At the GGA-PBEsol level, cubic potassium iodide (KI) in Fm-3m shows a lattice constant a of 7.015 Å, a density of 3.194 g/cm³, a mean distance to the nearest neighbour of 3.507 Å, a shortest distance from K to its first shell of neighbours of 3.507 Å and a longest distance from K to its first shell of neighbours of 3.507 Å. Measurements on it find a = 7.05 Å (298 K) and a density of 3.1265 g/cm³ (273 K).

At the GGA-PBEsol level, cubic ordered LiI0.25Br0.75 in Pm-3m shows a transverse speed of sound in a polycrystal of 2.143 km/s and an elastic Debye temperature of 254.4 K.